Simulation summary

Fe2 Mn3 Ni1 Pt2 (Pmm2), +1.5% biaxial strain in the (001) plane; r2SCAN; net spin moment: 2.1 μB per atom
F6 N1 O2 Pt1 (Cmmm); TM; net spin moment: 0.1 μB per atom
Hf1 O8 Ti2 V1 (C222), +0.8% biaxial strain in the (100) plane; HSE06; net spin moment: 0.1 μB per atom
Ce2Pt4ZnSn3 (P-4m2), -2.25% biaxial strain in the (110) plane, other dimensions held; SOGGA11; net spin moment: 0.1 μB per atom